formula & space group & case & method & remark & result \\
\hline
orthorhombic Fe$_2$Co & No. 69 & (010) face, 10.1 Å film & PW91 & - & net spin moment 2.35 μB per atom \\
SnGeSe2 & Pmn21 & - & rev-vdW-DF2 & - & volume per atom 25.3 A^3/atom \\
beta-Mn2V2O7 & C2/m & neutral V vacancy, 33-atom cell & PBE & not the ground state & net spin magnetization integrated over the cell 25 Bohr magnetons; largest local magnetic moment (spin contribution) 3.988 Bohr magnetons \\
ReMo$_{2}$WS$_{8}$ & Pm & two-dimensional (2D) nanosheet, 1 monolayer & PBE+D3(BJ) & - & cleavage energy 0.59 J/m^2 \\